Computed values

(32-51) twin interface in Hf (hcp) by PBEsol (remark: the same calculation in r2SCAN missed its lab check) -> γGB 0.818 J/m²
Σ35 (513)[11-2] symmetric tilt grain boundary in diamond-cubic Si by RPA (remark: not checked against measurements; a coarse k-mesh) -> γGB 0.489 J/m²
asymmetric 35.4° grain boundary (1 -4 1)/(-11 -4 5) (Σ27) in bcc W by r2SCAN (remark: not checked against measurements) -> γGB 2.85 J/m²
Σ83 (735)[11-2] symmetric tilt grain boundary in rock-salt HfN by PBEsol (remark: not checked against measurements) -> γGB 2.419 J/m²
Σ37 (43-70)[0001] symmetric tilt grain boundary in hcp Ru by RPBE (remark: the same calculation in r2SCAN missed its lab check; may depend on the cell's size) -> γGB 1.271 J/m²
asymmetric 48.9° grain boundary (1 -4 0)/(-10 -2 7) (Σ51) in bcc Mo by RPBE (remark: not checked against measurements) -> γGB 2 J/m²
(-121) twin boundary of monoclinic ZrO2 by r2SCAN (remark: not checked against measurements; a lower structure may exist) -> γGB 1.569 J/m², ΔV/A 0.29 angstrom
the Σ11 (113)[1-10] symmetric tilt grain boundary in fcc Rh by r2SCAN (remark: this method missed its lab check) -> γGB 0.516 J/m², ΔV/A 0.12 angstrom
the asymmetric 43.2° grain boundary (5 -8 4)/(-10 -2 1) (Σ35) in L12 Al3Lu by RPBE (remark: not checked against measurements) -> γGB 0.79 J/m²
(55-1)/(117)[1-10] asymmetric tilt CSL boundary (Σ = 3) in B1-phase MgO by HSE06 (remark: not checked against measurements) -> γGB 2.221 J/m²
Σ19 (116)[1-10] symmetric tilt grain boundary in bcc V by r2SCAN (remark: this method missed its lab check) -> γGB 1.106 J/m², ΔV/A 0.08 angstrom
(31-43) twin interface in Ti (hcp) by RPBE (remark: the same calculation in r2SCAN missed its lab check; may depend on the cell's size; the boundary is a wide layer) -> γGB 0.686 J/m²
Σ65 (810)[001] symmetric tilt grain boundary in fcc Cu by r2SCAN (remark: this method missed its lab check; a lower structure may exist; may depend on the cell's size) -> γGB 0.783 J/m², ΔV/A 0.14 angstrom
Σ13 [001] STGB with a (320) boundary plane in FCC Al by PBEsol (remark: the same calculation in r2SCAN missed its lab check) -> γGB 0.494 J/m²
twin boundary on the (001) plane of β-Ga2O3 by PBEsol (remark: not checked against measurements) -> γGB 0.705 J/m²
asymmetric grain boundary in Os2Al3-type Ru2Al3 with boundary planes (5 1 2) and (1 -1 -10) and a misorientation angle of 80° by PBEsol (remark: not checked against measurements) -> γGB 1.65 J/m²
(21-33) twin interface in Re (hcp) by RPBE (remark: the same calculation in r2SCAN missed its lab check) -> γGB 1.451 J/m²
Σ29 (520)[001] symmetric tilt grain boundary in CsCl-type NiAl by RPBE (remark: not checked against measurements) -> γGB 1.102 J/m²
Σ43 (556)[1-10] symmetric tilt grain boundary in bcc Nb by RPBE (remark: the same calculation in r2SCAN missed its lab check; a lower structure may exist) -> γGB 1.231 J/m²
Σ21 (111) twist grain boundary in diamond-cubic C by PBEsol (remark: not checked against measurements) -> γGB 3.288 J/m²
(122) twin boundary of monoclinic HfO2 by HSE06 (remark: not checked against measurements) -> γGB 1.342 J/m²
symmetric [1-10] tilt grain boundary on the (112) plane in rutile SnO2 by r2SCAN (remark: not checked against measurements) -> γGB 1.480 J/m², ΔV/A 0.16 angstrom
symmetric tilt boundary on the (20-21) plane of hcp osmium, rotation axis [1-210] by r2SCAN (remark: this method missed its lab check) -> γGB 1.27 J/m², ΔV/A 0.13 angstrom
Σ7 (321) twin boundary in B20 CoSi by PBEsol (remark: not checked against measurements) -> γGB 1.454 J/m²